{"compound": "AgCd", "space_group": "P-6m2", "system": "(3+3) SL", "method": "LDA", "D(E) averaged from about 0.4 eV below to about 0.4 eV above EF [states/eV per atom]": 0.245}
{"compound": "ordered Hf0.5Zr0.5V2", "space_group": "Pmma", "system": "(2+2) SL", "method": "PBEsol", "remark": "doubtful: it relaxed to a cell whose proportions differ from the given one's by over 8%", "D(E) averaged from about 0.4 eV below to about 0.4 eV above EF [states/eV per atom]": 1.833}